Formula; Space group; Case; Functional; Remark; Result
Ca2Rh3Li; #166; -; PET-OMat-S (machine-learned potential); -; softest optical mode frequency at q = 0 (negative if unstable) 73.28 cm-1
V4Pd; #139; -; PBEsol; -; "density of states N(E) averaged over approximately EF ± 0.2 eV 1.230 states/eV per atom; Voigt–Reuss–Hill shear modulus 22.67 GPa; VRH Young's modulus 65.59 GPa; elastic stiffness coefficient c11 263.6 GPa; elastic stiffness coefficient c12 185.9 GPa; elastic stiffness coefficient c13 168.2 GPa"
Sc2GaN3; #156; using the In2GaN3 cell parameters; r2SCAN; -; "mean nearest-neighbor separation 2.060 Å; avg. NN distance at the Sc site (4 neighbors) 2.119 Å"
Rh5Al3; #65; -; optB86b-vdW; -; computed band-gap energy 0.0 eV
PbSnTe2; #160; -; LDA; doubtful: the gap is so narrow that the bands may be crossed or inverted; computed band-gap energy 0.0 eV
WO2; I4/mmm; -; HSE06; -; computed band-gap energy 0.0 eV
ordered Ga0.25Al0.75N; #121; -; PBEsol; -; volume per atom 11 Å^3/atom
Sc3Au2Zn; #123; -; HSE06; -; softest optical mode frequency at q = 0 (negative if unstable) 56.54 cm-1